Computed values

## MgZn<sub>5</sub>O<sub>6</sub> [P3m1], +1.6% biaxial strain in the (10-10) plane
MACE-MPA-0+D3(BJ) (machine-learned potential) results
elastic strain energy: 3.463 meV per atom
half-trace of the in-plane stress tensor (compression negative): 2.861 GPa

## Y2ScAlO6 [P4/mmm]
PBEsol results
compression modulus: 192 GPa

## AlBN<sub>2</sub> [Pm], +1.2% biaxial strain in the (001) plane
HSE06@PBE results
calculated minimum direct energy gap: 4.483 eV

## rock salt zirconium nitride
PBE results
compression modulus: 250 GPa
observed: bulk modulus 248 GPa

## Mo2SeTe3, sheet, +0.5% uniaxial strain along a shortest lattice vector
PET-OMAD-S (machine-learned potential) results
elastic strain energy: 0.294 meV per atom
uniaxial stress (tension positive): 0.506 N/m

## MoCrS<sub>2</sub>Se<sub>2</sub> [P3m1], +2.4% biaxial strain in the (0001) plane
LDA results
calculated bandgap: 0.00 eV

## ordered W<sub>0.25</sub>Mo<sub>0.75</sub>Te<sub>2</sub> [Imm2], +1% biaxial strain in the (010) plane
rev-vdW-DF2 results
volume: 25.8 A^3/atom

## orthorhombic perovskite barium titanate, +1.5% biaxial strain in the (010) plane
rigid-ion Morse (force field) results
remark: doubtful
elastic strain energy: 6.025 meV per atom
half-trace of the in-plane stress tensor (compression negative): 4.911 GPa

## W2S3Te, sheet
HSE06 results
remark: doubtful
EA: 3.17 eV

## CoRu<sub>2</sub>NiSi<sub>4</sub> [Pm]
PBE results
volume: 12.9 A^3/atom

## LiAc<sub>4</sub>HgGe<sub>2</sub> [R-3m], +1% uniaxial strain along [0001]
r2SCAN results
lattice constant a: 5.572 Å
cell length c: 27.82 Å
density ρ: 8.398 g/cm^3
nearest-neighbor distance averaged over all atoms: 3.370 Å
d<sub>min</sub>(Ac–first shell): 3.336 Å
distance from Ac to its farthest first-shell neighbor: 3.965 Å

## FeNiAsBr [P3m1]
PBEsol results
DOS near E<sub>F</sub> (about ±0.2 eV): 1.164 states/eV per atom
average electron speed at the Fermi level: 1.926 10⁵ m/s
spin polarization P close to the Fermi level: -34.05 %
largest on-site spin moment: 2.215 μB

## VSnS<sub>4</sub>, two-dimensional structure, on the lattice of NbSnS4
r2SCAN results
DOS near E<sub>F</sub> (about ±0.2 eV): 0.239 states/eV per atom
spin polarization P close to the Fermi level: 95.73 %
largest on-site spin moment: 1.074 μB

## beta-germanium nitride, -3% biaxial strain in the (0001) plane
CHGNet 0.3.0+D3(BJ) (machine-learned potential) results
volume: 12.1 A^3/atom

## cubic magnesium germanide
PBEsol results
remark: doubtful: the gap is so narrow that the bands may be crossed or inverted
calculated bandgap: 0.08 eV
observed: band gap 0.57 eV (0 K, indirect)

## SnZnSe<sub>2</sub> [R3m]
optB86b-vdW results
harmonic mean of the directional hole effective masses: 0.380 m_0

## ordered InAs<sub>0.5</sub>Sb<sub>0.5</sub> [C222]
PBE results
lattice constant a: 3.179 Å
lattice constant b: 8.046 Å
cell length c: 8.062 Å
density ρ: 6.865 g/cm^3
nearest-neighbor distance averaged over all atoms: 2.913 Å

## Sr<sub>3</sub>MnP<sub>3</sub> [Cmce]
PBE results
volume: 26.3 A^3/atom

## Ti<sub>6</sub>TaVC<sub>4</sub> [Cm]
LDA results
DOS near E<sub>F</sub> (about ±0.4 eV): 0.669 states/eV per atom

## CaZnO<sub>2</sub> [P-4m2]
SevenNet-l3i5 (machine-learned potential) results
G<sub>H</sub>: 20.66 GPa
Hill-averaged Young's modulus: 57.60 GPa
C<sub>11</sub>: 150.2 GPa
C<sub>12</sub>: 64.59 GPa
C<sub>13</sub>: 86.37 GPa
C<sub>33</sub>: 85.21 GPa

## CoVCrC<sub>2</sub> [Pnnm]
PBE results
largest on-site spin moment: 0.000 μB

## InAl<sub>2</sub>P<sub>3</sub> [P3m1]
PET-OMAD-S (machine-learned potential) results
volume: 22.0 A^3/atom

## MoHfCN [P4/mmm]
LDA (VWN) results
DOS near E<sub>F</sub> (about ±0.2 eV): 0.592 states/eV per atom
average electron speed at the Fermi level: 5.370 10⁵ m/s

## Si<sub>2</sub>Ge<sub>5</sub>C [P3m1]
PBEsol results
density ρ: 4.660 g/cm^3
nearest-neighbor distance averaged over all atoms: 2.233 Å
lattice constant a: 3.773 Å
cell length c: 12.46 Å
mean distance between the Si site and its first-shell neighbors: 2.266 Å